Calculated properties

Compound	Case	Method	Shortest S-Mo distance [Å]	Bader charge of the S solute [e]	Expansion normal to the boundary, relative to the clean one [Å]
S at the Σ9 (114)[1-10] symmetric tilt grain boundary in bcc Mo	interstitial, 1.19 solute atoms per nm²	r2SCAN	2.35	-1.17	0.13